Calculated properties

Formula, System, Method, Remark, Result
pristine Ni(111), "ordered monolayer of the amine C10H6F17N (R-NH2 → RNH2*, R = 1H,1H,2H,2H-perfluorodecyl), coverage 2.4 molecules nm⁻², 1 per surface cell", BEEF-vdW on rev-vdW-DF2 geometries, this kind of calculation missed its lab check; such changes were mostly too negative, work function shift ΔΦ on coating -1.05 eV
bare w-ZnO(101̄0), "ordered monolayer of the amine C8H19N (R-NH2 → RNH2*, R = octyl), coverage 2.98 molecules nm⁻², 1 per surface cell", rev-vdW-DF2, this kind of calculation missed its lab check; such changes were mostly too negative, "vacuum level shift ΔE_vac on coating, excluding band bending -2.06 eV"
"Al₂O₃(11̄02) (α phase, clean surface)", "ordered monolayer of the carboxylic acid C11H5F17O2 (R-COOH → RCOO* + H*, R = 1H,1H,2H,2H-perfluorodecyl, H* on a surface anion), coverage 2.74 molecules nm⁻², 2 per surface cell", BEEF-vdW on rev-vdW-DF2 geometries, this kind of calculation missed its lab check; such changes were mostly too negative, "vacuum level shift ΔE_vac on coating, excluding band bending -0.28 eV"
pristine Co(0001), "ordered monolayer of the phosphonic acid C7H9O3P (R-PO(OH)2 → RPO3H* + ½ H2, R = benzyl), coverage 3.81 molecules nm⁻², 2 per surface cell", optB88-vdW on rev-vdW-DF2 geometries, this kind of calculation missed its lab check; such changes were mostly too negative; noisy by about 0.05 eV, work function shift ΔΦ on coating -1.78 eV
bare Ga₂O₃(010) in its β phase, "ordered monolayer of the thiol C8H18S (R-SH → RS* + H*, R = octyl, H* on a surface anion), coverage 4.37 molecules nm⁻², 3 per surface cell", rev-vdW-DF2, this kind of calculation missed its lab check; such changes were mostly too negative, "vacuum level shift ΔE_vac on coating, excluding band bending -1.44 eV"